First-principles data

Compound & Space group & Case & Method & Lattice constant c [Å] & Density [g/cm³] & Mean distance to the nearest neighbour [Å] & Shortest distance from Br to its first shell of neighbours [Å] & Longest distance from Br to its first shell of neighbours [Å] & Mean transverse strain [%] \\
\hline
Pb2CdBr6 & P-31m & -0.5% uniaxial strain parallel to [11-20] & r²SCAN+rVV10 & 6.350 & 5.565 & 2.857 & 2.805 & 3.037 & 0.172 \\